First-principles data

DFT-PBEsol predicts that tetragonal Ta₃Cu₂ (I4/mmm, No. 139) has a C33 of 304.1 GPa, a C44 of 81.65 GPa, a VRH Poisson's ratio of 0.337, a longitudinal acoustic velocity (polycrystalline average) of 4.498 km/s, a transverse wave speed cT in a polycrystalline solid of 2.230 km/s and a θD from elastic constants of 300.1 K. r2SCAN+rVV10 predicts that I-Cu2WS4 (I-42m) has a C33 of 28.84 GPa, a C44 of 12.97 GPa and a VRH Poisson's ratio of 0.226. DFT-PBEsol predicts that tetragonal Hf₃V₂C₃N₂ (I4/mmm, No. 139) (same cell size and shape as Hf₃Nb₂C₃N₂) has a C33 of 353.0 GPa, a C44 of 137.4 GPa, a VRH Poisson's ratio of 0.195, a longitudinal acoustic velocity (polycrystalline average) of 6.257 km/s, a transverse wave speed cT in a polycrystalline solid of 3.850 km/s and a θD from elastic constants of 561.3 K. DFT-PBEsol predicts that rhombohedral Ba₄MgIn₃ (R3̄m, No. 166) has a C33 of 55.81 GPa, a C44 of 11.96 GPa, a VRH Poisson's ratio of 0.256, a longitudinal acoustic velocity (polycrystalline average) of 2.872 km/s, a transverse wave speed cT in a polycrystalline solid of 1.646 km/s and a θD from elastic constants of 163.6 K. DFT-r2SCAN gives tetragonal TiAgSi₂ (P4/nmm, No. 129) a C33 of 179.4 GPa, a C44 of 74.90 GPa, a VRH Poisson's ratio of 0.267, a longitudinal acoustic velocity (polycrystalline average) of 6.194 km/s, a transverse wave speed cT in a polycrystalline solid of 3.491 km/s and a θD from elastic constants of 466.2 K. DFT-r2SCAN gives Rh3Al3Si (R-3m) a C33 of 310.8 GPa, a C44 of 61.75 GPa, a VRH Poisson's ratio of 0.331, a longitudinal acoustic velocity (polycrystalline average) of 6.392 km/s, a transverse wave speed cT in a polycrystalline solid of 3.213 km/s and a θD from elastic constants of 440.7 K. DFT-HSE06 predicts that rhombohedral Ba₃Te₂O₉ (R3̄m, No. 166) has a C33 of 150.1 GPa, a C44 of 45.86 GPa, a VRH Poisson's ratio of 0.260, a longitudinal acoustic velocity (polycrystalline average) of 5.098 km/s, a transverse wave speed cT in a polycrystalline solid of 2.906 km/s and a θD from elastic constants of 395.4 K. DFT-PBEsol predicts that trigonal CsRbCaFeH₆ (P3m1, No. 156) has a C33 of 75.79 GPa, a C44 of 6.00 GPa, a VRH Poisson's ratio of 0.236, a longitudinal acoustic velocity (polycrystalline average) of 3.165 km/s, a transverse wave speed cT in a polycrystalline solid of 1.860 km/s and a θD from elastic constants of 233.9 K. rev-vdW-DF2 gives tetragonal FeO₄ (I4̄2m, No. 121) a C33 of 25.16 GPa, a C44 of 6.14 GPa and a VRH Poisson's ratio of 0.319. DFT-PBEsol predicts that MgInAsSe (R3m) has a C33 of 82.81 GPa, a C44 of 15.81 GPa, a VRH Poisson's ratio of 0.326, a longitudinal acoustic velocity (polycrystalline average) of 4.173 km/s, a transverse wave speed cT in a polycrystalline solid of 2.120 km/s and a θD from elastic constants of 234.6 K. WC predicts that tetragonal lithium tetrachlorogallate (I4̄, No. 82) has a C33 of 11.49 GPa, a C44 of 5.95 GPa, a VRH Poisson's ratio of 0.276, a longitudinal acoustic velocity (polycrystalline average) of 2.131 km/s, a transverse wave speed cT in a polycrystalline solid of 1.186 km/s and a θD from elastic constants of 131.4 K. r2SCAN+D3(BJ) gives CS2 (P42/mnm) a C33 of 8.52 GPa and a C44 of 3.49 GPa. DFT-r2SCAN gives Ta4Nb3 (P6/mmm) a C33 of 311.6 GPa, a C44 of 35.05 GPa, a VRH Poisson's ratio of 0.378, a longitudinal acoustic velocity (polycrystalline average) of 4.463 km/s, a transverse wave speed cT in a polycrystalline solid of 1.974 km/s and a θD from elastic constants of 251.1 K. DFT-PBEsol predicts that tetragonal TaRhAl₅ (P4/mmm, No. 123) (same cell size and shape as ZrRhAl₅) has a C33 of 193.7 GPa, a C44 of 65.25 GPa, a VRH Poisson's ratio of 0.278, a longitudinal acoustic velocity (polycrystalline average) of 5.655 km/s, a transverse wave speed cT in a polycrystalline solid of 3.134 km/s and a θD from elastic constants of 406.7 K. DFT-HSE06 predicts that TaRh2Al5 (I4/mmm) (at 6 GPa) has a C33 of 293.7 GPa, a C44 of 121.3 GPa, a VRH Poisson's ratio of 0.246, a longitudinal acoustic velocity (polycrystalline average) of 6.677 km/s, a transverse wave speed cT in a polycrystalline solid of 3.876 km/s and a θD from elastic constants of 529.5 K. DFT-PBEsol gives tetragonal Ir₈Li₃ZnGe₄ (I4/mmm, No. 139) a C33 of 333.8 GPa, a C44 of 72.42 GPa, a VRH Poisson's ratio of 0.308, a longitudinal acoustic velocity (polycrystalline average) of 4.632 km/s, a transverse wave speed cT in a polycrystalline solid of 2.442 km/s and a θD from elastic constants of 345.2 K.